{"compound": "BaMgIn2Ga2", "space_group": "P-3m1", "method": "r2SCAN meta-GGA", "states at the Fermi level per eV per atom of its element (Ba 5d)": 0.74, "states at the Fermi level per eV per atom of its element (In 5s)": 0.086, "states at the Fermi level per eV per atom of its element (In 5p)": 0.37, "states at the Fermi level per eV per atom of its element (Ga 4s)": 0.081, "states at the Fermi level per eV per atom of its element (Ga 4p)": 0.47}